Computed values

According to hybrid DFT (HSE06), Pr3Ba2As4Br (No. 166) (remark: 4f levels left out) has a computed smallest direct gap of 0.82 eV.
According to hybrid DFT (HSE06), GaCuGe2P4 (No. 121) has a computed smallest direct gap of 0.98 eV.
At the hybrid DFT (HSE06) level, Ga3InS4 (No. 62) shows a computed smallest direct gap of 2.56 eV.
At the hybrid DFT (HSE06) level, CuLa2SbSe4S (No. 62) shows a computed smallest direct gap of 0.93 eV.